{"compound": "one added water molecule (whole or as two hydroxyls) in amorphous Ga-Zn oxide (Ga:Zn = 1:5)", "system": "at a site beside a void where it rests at charge 0 as two hydroxyls, with O bonded to Zn at 2.02 Å, Zn at 2.03 Å, Zn at 2.22 Å, and O bonded to Zn at 1.99 Å, Zn at 2.03 Å, Zn at 2.08 Å", "method": "DFT-r2SCAN", "remark": "a learned potential made the glass; not checked against measurements, and a related check on crystals missed; one site in one model; includes a lasting rearrangement of the glass", "total energy of the two-hydroxyl configuration minus that of the molecular configuration [eV]": -0.78}
{"compound": "freestanding (110)-oriented rutile TiO2 (P42/mnm) film 6 cation layers thick", "system": "unpassivated", "method": "r2SCAN on r2SCAN+rVV10 geometries", "remark": "not checked against measurements; these methods wrongly put other TiO2 phases below rutile", "relative energy with respect to the bulk rutile phase (P42/mnm) [meV per cation]": 125.1}
{"compound": "gaseous Ru(C6H6)(cod)", "system": "name: (benzene)(1,5-cyclooctadiene)ruthenium", "method": "PBE0-D3(BJ)//ωB97X-D3(BJ)", "remark": "not checked against measurements", "vertical ionization potential [eV]": 6.67, "AIE [eV]": 6.11}
{"compound": "gaseous SiH3(NHtBu)", "system": "name: (tert-butylamino)silane", "method": "ωB97M-V without VV10//ωB97X-D3(BJ)", "dipole moment [D]": 1.36}
{"compound": "nitrogen-doped 4H-SiC (P6_3mc) with [N_C] = 7.6×10²⁰ cm⁻³ (1.56% of that sublattice)", "system": "periodic neutral impurity centers of 3m symmetry, pseudo-cubic site with a first shell of 4 Si, pristine r2SCAN lattice vectors, non-SOC calculation", "method": "DFT-r2SCAN", "remark": "not checked against measurements; another form is close in energy, and other methods may prefer it; the Fermi level is uncertain", "penetration of the Fermi level into the conduction band [eV]": 0.290}
{"compound": "O vacancy near the interface of monoclinic HfO2(001) on amorphous SiO2", "system": "5.9 Å into the monoclinic HfO2 from interface 1, total charge 0, reaction: among the atoms of the O vacancy + H2, a step that breaks Hf-H, Hf-H and Hf-H and forms Hf-H and Hf-H", "method": "HISS", "remark": "one path at one site in one model; not checked against measurements", "relative energy of the initial state (zero: separated neutral site and H2 gas molecule) [eV]": -0.96, "FS energy referenced to the separated reactants, neutral site and gas-phase H2 [eV]": -0.84}
{"compound": "one Co atom on free-standing monolayer 1H-MoTe2 with one Te vacancy in the upper face", "method": "rev-vdW-DF2 on r2SCAN+rVV10 geometries", "remark": "not checked against measurements; assumes that the spin changes freely", "penetration barrier from above, relative to the landing site [eV]": 2.88}
{"compound": "reaction Ti(N(CH3)2)2Cl2* + H* → Ti(N(CH3)2)Cl2* + HN(CH3)2* on Si-terminated C54-TiSi2(111)", "method": "harmonic transition-state theory on rev-vdW-DF2", "remark": "this method missed its lab check on barriers", "log10 of the forward reaction rate per site in s⁻¹ at unit coverages and 200 °C": 1.1, "log10 of the forward reaction rate per site in s⁻¹ at unit coverages and 300 °C": 3.3, "log10 of the forward reaction rate per site in s⁻¹ at unit coverages and 400 °C": 5.0, "log10 of the reverse reaction rate per site in s⁻¹ at unit coverages and 300 °C": 3.9}